First-principles data

Formula, Symmetry, System, Functional, Remark, Result
GaSiTe4, I-4, -, r²SCAN, -, density of states within about 0.4 eV of the Fermi level 0.620 states/eV per atom
Cd2SeTe, I-42d, -, r²SCAN, -, volume 31.9 Å³/atom
Bi2Si3O9, P63/m, "Lu substituting for Bi, 1 in 4", GGA-PBEsol, -, substitution energy -5.30 eV
NaReO4, I41/a, "(001) surface, 8.7 Å film", HSE06@PBE, -, theoretical band gap 5.23 eV
Ti3MnPd4, P4/mmm, -, GGA-PBEsol, -, theoretical band gap 0.00 eV
NbCs₂SeCl₅, "I4mm, tetragonal", -, GGA-PBEsol, -, volume 30.6 Å³/atom
Nb3Mo3PtAl, R3, "Zn substituting for Al, 1 in 4", r²SCAN, -, density of states within about 0.4 eV of the Fermi level 1.016 states/eV per atom
WMo2Cr, F-43m, "Cu substituting for Cr, 1 in 8", HSE, doubtful, net spin moment of the cell 0.999 μB; largest spin moment on one atom 0.095 μB
PdPt₂La₃Mg₃, "P-62m, hexagonal", "(10-10) surface plane, 13.2 Å thick layer", HSEsol, -, theoretical band gap 0.00 eV
KBrF₆, "R-3m, rhombohedral", "(11-20) surface plane, 7.7 Å thick layer", PET-OMAD-S+D3(BJ) (machine-learned potential), -, surface energy 0.12 J/m2
InBi₃Sb₂Te₉, "Cm, monoclinic", "freestanding sheet, 1 monolayer", HSE06+D3(BJ), doubtful, mean electron effective mass 0.65 m_e
NaLaSe2, R-3m, "(11-20) surface, 13.0 Å film", LDA, -, theoretical band gap 1.77 eV
Fe4CoSb4, I4/m, -, r²SCAN, -, density of states within about 0.4 eV of the Fermi level 0.620 states/eV per atom; spin polarisation near the Fermi level -34.76 %; largest spin moment on one atom 2.543 μB
MoSc₅N₆, "C2/m, monoclinic", "(010) surface plane, 9.3 Å thick layer", HSE12s, -, density of states within about 0.2 eV of the Fermi level 0.387 states/eV per atom
N₂S₃Cl₂, "P2₁, monoclinic", "freestanding sheet, 3-layer", HSE03, -, mean electron effective mass 1.04 m_e
CsCl-type RuSi, Pm-3m, "Nb substituting for Si, 1 in 16", SevenNet-l3i5 (machine-learned potential), -, substitution energy 0.85 eV